crystal, case, functional, remark, change in the electrostatic potential step (vacuum above minus below) [V]
SnS2/CuGaP2Se6 heterostructure (monolayer on polar monolayer), "√3 × √3 R30° on 1 × 1, polar layer strained to fit, switching from the away-from-SnS2 to the toward-SnS2 dipole state", HSE06-D3(BJ) on r2SCAN+rVV10 geometries, not checked against measurements, 0.655